Computed values

| Formula | Space group | System | Functional | Remark | Surface energy [J/m2] |
|---|---|---|---|---|---|
| Au3InAl | P21/m | (001) face, 16.1 Å slab | PET-OMAD-S (machine-learned potential) | - | 0.7 |
| Ca5Pd4Ag | P4/mmm | (101) surface, 13.7 Å film | r2SCAN+D3(BJ)-ATM | doubtful: it includes the strain energy of another functional's geometry | 1.3 |